First-principles data

Crystal	Space group	System	Functional	Remark	Interaction energy of the pair (negative for attraction) [eV]
Ca2Au4SO7	P1	close pair	HISS	doubtful: it includes the strain energy of another functional's geometry	-0.510
LuCd8S9	R3m	far pair	PET-OMat-S (machine-learned potential)	-	0.891
Al13Ge2P10Sb5	C2	far pair	DFT (r2SCAN)	-	-0.150
Ni7SiAl8	I4/mmm	close pair	DFT (LDA)	doubtful: it includes the strain energy of another functional's geometry	0.082
Sr4Mg2In6Al7Cd	C2	close pair	OFR2	doubtful: it includes the strain energy of another functional's geometry	0.095
ordered PdAl0.875Ga0.125	I4/mmm	close pair	vdW-DF2	doubtful: it includes the strain energy of another functional's geometry	-0.022
Ge3Bi12Si2Te19	P31m	middle pair	MS0	doubtful: it includes the strain energy of another functional's geometry	-0.562
Ca2Mg25Sc18Ru9	Cmmm	middle pair	r²SCAN+D3(BJ)-ATM	doubtful	-0.261
Ta4B7P	Cmmm	close pair	OFR2	doubtful: it includes the strain energy of another functional's geometry	-0.351
Rb5RaK4Cu2Sb4	Cm	middle pair	DFT (PBEsol)	doubtful	0.101
PdW15	Cmmm	middle pair	hybrid DFT (HSE06)	doubtful: it includes the strain energy of another functional's geometry	-0.135
Hf6Zn5CoN2	Ima2	middle pair	r²SCAN+SOC	doubtful: it includes the strain energy of another functional's geometry	-0.096
Y2Pd6PS7	R3	far pair	hybrid DFT (HSE06)	doubtful: it includes the strain energy of another functional's geometry	0.024
Y3Cu9ZnGa5	R32	middle pair	PET-OMat-S (machine-learned potential)	-	-0.020
Ta2Mo2SSe6I	Cm	middle pair	HSE03	doubtful: it includes the strain energy of another functional's geometry	0.188
LiSn7Se8	Fmmm	close pair	PET-OMAD-S (machine-learned potential)	-	0.126
ReSi5N8	P1	close pair	DFT (r2SCAN)	doubtful: the reference from which the result counts may be unsound	-1.516
InSn5Ge6Si4	P1	close pair	CHGNet 0.3.0 (machine-learned potential)	doubtful: it relaxed to a cell whose proportions differ from the given one's by over 8%	0.135
Hf2Pd2Te7Cl	C2/m	close pair	optB88-vdW	doubtful: it includes the strain energy of another functional's geometry	-0.114
Sr4Sn2PO7	Cm	close pair	DFT (r2SCAN)	-	-4.116
Li12Cu3Se2Br13	P1	close pair	TM	doubtful: it includes the strain energy of another functional's geometry	1.132
Ti4Nb4Mo7Pb	Immm	close pair	MACE-MPA-0 (machine-learned potential)	-	-0.085
In6ReSe7	P1	far pair	DFT (PBEsol)	doubtful: it includes the strain energy of another functional's geometry	-0.172
Rb6In5GeAs6	C2/m	close pair	hybrid DFT (HSE06)	doubtful: it includes the strain energy of another functional's geometry	-0.407
ZnAg5Nb2S8	C222	far pair	DFT (PBEsol)	-	0.009
Hf4PtAu7Al4	Imm2	middle pair	MACE-MPA-0 (machine-learned potential)	-	-0.048
Sc9Ni3PtAu5	Cm	close pair	hybrid DFT (HSE06)	doubtful: it includes the strain energy of another functional's geometry	0.048
Pt3BSi8P6	P1	middle pair	BEEF-vdW	doubtful: it includes the strain energy of another functional's geometry	0.179
Ba7Tl12Zn2S14	P1	far pair	HISS	doubtful: it includes the strain energy of another functional's geometry	-0.631
Al2In13Ga9Se24	P31m	middle pair	r²SCAN+D4	-	0.158
In2B25P27	I-4m2	middle pair	vdW-DF3-opt2	doubtful: it includes the strain energy of another functional's geometry	-0.773
Mn6Al11Tl	C2/m	close pair	DFT (LDA)	not the ground state; doubtful: it includes the strain energy of another functional's geometry	-0.032